DFT results

FeCo2Ga (Fm-3m), Cr substituting for Fe, 1 in 8 by PBEsol → electronic density of states near the Fermi level (within about 0.4 eV) 0.531 states/eV per atom, spin polarization P close to the Fermi level 14.00 %, total spin moment ms of the cell 38.09 μB, maximum atom-resolved spin moment 2.772 μB
AuV4C3 (P63/mmc), Ni_Au, Ni doping level: 25% by LDA → electronic density of states near the Fermi level (within about 0.4 eV) 0.612 states/eV per atom
Cu5NiSb2 (I4/mmm) by SG4 → electronic density of states near the Fermi level (within about 0.4 eV) 0.382 states/eV per atom, Ni3Sb–Cu3Sb mixing energy (Pm-3m endmembers as reference) 2.033 meV/atom
rock-salt HfC by vdW-DF-cx → electronic density of states near the Fermi level (within about 0.4 eV) 0.134 states/eV per atom
Bi4InAg3Sr2 (C222), Mg_Ag (4-fold site), on 1 of 9 sublattice sites by PBEsol → electronic density of states near the Fermi level (within about 0.4 eV) 0.316 states/eV per atom
Ca5Zn2Sb (Fmmm), neutral Zn vacancy (site 1 of 2), 32-atom cell by r²SCAN → electronic density of states near the Fermi level (within about 0.4 eV) 0.788 states/eV per atom
Ru2B3 (P63/mmc), Pd_Ru, Pd doping level: 3.57% by PBEsol → electronic density of states near the Fermi level (within about 0.4 eV) 0.230 states/eV per atom
Ni4PtFe3 (R-3m) by HSE06 → electronic density of states near the Fermi level (within about 0.4 eV) 0.353 states/eV per atom, spin polarization P close to the Fermi level -52.28 %, maximum atom-resolved spin moment 3.297 μB
Ni2CoMo (I4/mmm), neutral Co_Ni, 36-atom supercell by r²SCAN → electronic density of states near the Fermi level (within about 0.4 eV) 1.102 states/eV per atom
NbPd14Zn (P4/mmm), neutral Pd vacancy (site 3 of 5), 32-atom cell by PBEsol → electronic density of states near the Fermi level (within about 0.4 eV) 1.029 states/eV per atom
Tl2InTiCl6 (R-3) by rev-vdW-DF2+SOC → electronic density of states near the Fermi level (within about 0.4 eV) 0.410 states/eV per atom, maximum atom-resolved spin moment 0.849 μB, maximum absolute site-resolved orbital moment m_orb 0.033 μB
Ca4InSb (P4/mmm) by r²SCAN → electronic density of states near the Fermi level (within about 0.4 eV) 0.334 states/eV per atom